First-principles data

RPBE//r2SCAN+rVV10 run on hydroxylated wurtzite ZnO (0001) bearing 5.6 bridging OH/nm², reaction O-H* + BCl3 → O-BCl2* + HCl (first ligand exchange), calculated in a cell of 1.08 square nanometers (remark: not checked against measurements; includes a rearrangement of the surface; other bonds change too; the polar slab has an unscreened field) finished: reactant adsorption energy (negative if bound) = -1.45 eV
ωB97M-V//r2SCAN+rVV10 run on amorphous SiO₂ surface bearing 4.1 OH per square nanometre, etch step (*O)2Si(OH)2 + HF(g) → (*O)SiF(OH)2 + *OH (HF breaking the Si-O back bond), initial d(Si–O) = 1.60, 1.63, 1.64, 1.64 Å at one Si site, 1.45 nm² supercell (remark: not checked against measurements; one patch of a glass that a learned potential made; one site of one small amorphous model; the surface is metastable, as it has a lower form) finished: adsorption energy before reaction (negative if bound) = -0.70 eV, ΔE from the separated reactants to the product = -0.53 eV, energy change of reaction from isolated reactants to product, best site found = -0.76 eV
RPBE//r2SCAN+rVV10 run on β-Si3N4(0001) with 6.0 F and 6.0 NH per nm², ligand transfer F* + HBr → Br* + HF, which hands Br to a top Si atom (originally bonded to 3 N and 1 F), 1.50 nm² cell (remark: not checked against measurements) finished: adsorption energy before reaction (negative if bound) = 0.11 eV, ΔE_rxn (separated reactants → separated products) = 0.79 eV, energy of reaction from the isolated reactants to the adsorbed products, without desorption = 0.87 eV, energy change on desorption of the gaseous product = -0.08 eV
HSE06-D3(BJ)//r2SCAN+rVV10 run on fluorinated bixbyite In2O3(111), with 3.4 F per nm², ligand transfer F* + SiHCl(CH3)2 → Cl* + SiHF(CH3)2, which hands Cl to a top In atom (originally bonded to 3 O and 3 F), 1.78 nm² cell (remark: not checked against measurements; the reagent may bind far more strongly at the surface's O) finished: adsorption energy before reaction (negative if bound) = -0.56 eV
r2SCAN+rVV10 run on Si(110), with one H on each top Si atom, etch step (*Si)(*SiH)Si(OH)2 + H2O(g) → (*Si)Si(OH)3 + *SiH2 (H2O breaking the Si-Si chain bond; once the site has reacted with 1 H2O), 1.25 nm² cell (remark: not checked against measurements) finished: reactant adsorption energy (negative if bound) = -0.49 eV, reaction energy ΔEr (product relative to isolated reactants) = -0.34 eV
RPBE//r2SCAN+rVV10 run on unmodified (1̄11) face of monoclinic-phase HfO₂, ligand transfer O* + CH3COCl → O-CO(CH3)* + Cl*, which hands Cl to a top Hf atom (originally bonded to 6 O), simulation cell with a 1.31 nm² cross-section parallel to the surface (remark: not checked against measurements) finished: adsorption energy before reaction (negative if bound) = 0.11 eV, ΔE from the separated reactants to the product = -1.38 eV
HSE06-D3(BJ)//r2SCAN+rVV10 with a CCSD(T) cluster correction run on C(100)-(2×1):H diamond with one H per dimer C, etch step (*C)2(*CH)CH + HCl(g) → (*C)(*CH)CHCl + *CH (HCl breaking the C-C back bond), computational cell spanning 1.01 nm² in the surface plane (remark: not checked against measurements) finished: reactant adsorption energy (negative if bound) = -0.14 eV, reaction energy ΔEr (product relative to isolated reactants) = 3.44 eV
rev-vdW-DF2//r2SCAN+rVV10 run on hydroxylated α-phase Al₂O₃(0001) at 15.3 bridging OH per nm², reaction O-H* + SiMe(NMe2)3 → O-SiMe(NMe2)2* + HNMe2 (first ligand exchange), calculated in a cell of 1.37 square nanometers (remark: not checked against measurements) finished: reactant adsorption energy (negative if bound) = -0.73 eV, ΔE_rxn (separated reactants → separated products) = -0.62 eV, energy of the separated products relative to the separated reactants for the best site identified = -0.80 eV, E(adsorbed products before desorption) − E(separated reactants) = -1.12 eV, energy required to desorb the gaseous product = 0.49 eV
r2SCAN+rVV10 run on β phase of the c(4×4) reconstruction of clean AlAs(001), reaction AsH3(g) → AsH2* + H* (dissociative adsorption) at the two atoms of one dimer (bare As and bare As), dimer in the middle of its block, 1.28 nm² surface cell (remark: not checked against measurements) finished: reactant adsorption energy (negative if bound) = -0.27 eV
rev-vdW-DF2//r2SCAN+rVV10 run on β2(2×4) GaAs (001) slab with an otherwise bare surface, reaction AsH2C(CH3)3(g) + CH3* → AsHC(CH3)3* + CH4(g) (exchange with a surface group; the molecule's H atom bonds to the surface group's C atom, and the rest of the molecule stays on the surface) at a surface Ga atom at the trench's edge, H bonded to a neighbouring As, A = 2.55 nm² per cell (remark: not checked against measurements) finished: adsorption energy before reaction (negative if bound) = -0.85 eV, ΔE_rxn from the separated reactants to the separated products = -0.42 eV, energy of reaction from isolated reactants to adsorbed products, before any product desorbs = -0.62 eV, ΔE_des of the gaseous product = 0.19 eV
r2SCAN+rVV10 run on NH₂/H-terminated AlN(101̄0), with one NH₂ per surface Al and one H per surface N, reaction N-H* + SiCl4 → N-SiCl3* + HCl (first ligand exchange), cell cross-section 0.93 nm² parallel to the surface (remark: not checked against measurements) finished: adsorption energy before reaction (negative if bound) = -1.01 eV, ΔE_rxn from the separated reactants to the separated products = -0.17 eV, energy of reaction from isolated reactants to adsorbed products, before any product desorbs = -0.63 eV, ΔE_des of the gaseous product = 0.46 eV
rev-vdW-DF2//r2SCAN+rVV10 run on clean (110)-oriented InAs surface, reaction GeH4(g) → GeH3* + H* (dissociative adsorption; GeH3 goes to the In atom and H to the As atom) at two bonded surface atoms (bare In and bare As), cell cross-section 1.57 nm² parallel to the surface (remark: not checked against measurements) finished: adsorption energy before reaction (negative if bound) = -0.27 eV, ΔE_rxn from the separated reactants to the product = -0.07 eV, product energy referenced to the separated reactants, at the energetically preferred site found = -0.39 eV
HSE06-D3(BJ)//r2SCAN+rVV10 run on bare Ge(100) surface with buckled (asymmetric) dimers ordered p(2×2), reaction Zr(NMe2)4 → Zr(NMe2)3* + NMe2* (dissociative adsorption), cell cross-section 1.28 nm² parallel to the surface (remark: not checked against measurements) finished: adsorption energy before reaction (negative if bound) = -3.10 eV, ΔE_rxn from the separated reactants to the product = -2.88 eV, product energy referenced to the separated reactants, at the energetically preferred site found = -3.06 eV
ωB97M-V//r2SCAN+rVV10 run on β-ZrF₄(1̄11) slab, ligand transfer F* + TiCl4 → Cl* + TiFCl3, which hands Cl to a top Zr atom (originally bonded to 6 F), simulation cell with a 1.80 nm² cross-section parallel to the surface (remark: not checked against measurements) finished: adsorption energy before reaction (negative if bound) = -0.54 eV, ΔE_rxn (separated reactants → separated products) = 0.06 eV, energy of reaction from the isolated reactants to the adsorbed products, without desorption = -0.67 eV, energy change on desorption of the gaseous product = 0.73 eV
r2SCAN+rVV10 run on clean Pd(111), reaction TiCl4 → TiCl3* + Cl* (dissociative adsorption), cell cross-section 1.05 nm² parallel to the surface (remark: not checked against measurements; r2SCAN+rVV10's magnetism here may be an artefact) finished: adsorption energy before reaction (negative if bound) = -2.18 eV, ΔE_rxn from the separated reactants to the product = -2.26 eV, product energy referenced to the separated reactants, at the energetically preferred site found = -2.41 eV
r2SCAN+rVV10 run on (110) MgF₂, ligand transfer F* + TiCl4 → Cl* + TiFCl3, which hands Cl to a top Mg atom (originally bonded to 5 F), simulation cell with a 1.58 nm² cross-section parallel to the surface (remark: not checked against measurements) finished: adsorption energy before reaction (negative if bound) = -1.47 eV